{"formula": "SnPtS2Se2", "sg": "Pm", "case": "biaxially strained by +4.5% in the (001) plane", "xc": "PET-OMAD-S+D3(BJ) (machine-learned potential)", "energy relative to the unstrained cell [meV/atom]": 34.59, "mean in-plane stress, positive in tension [GPa]": 6.226}